DFT results

[rev-vdW-DF2] dissociation of adsorbed Hf(NH2)Br into adsorbed Hf(NH2) and Br on the Hf/N-terminated HfN(100) surface (remark: the program warned about an electronic state): dTS(Hf-Br), breaking bond = 4.03 Å, transition-state imaginary-mode wavenumber with immobile slab atoms, sign dropped = 37 cm⁻¹, q_ads(TS), net Bader charge = -0.56 e, ZPVE correction to the forward barrier height = -0.01 eV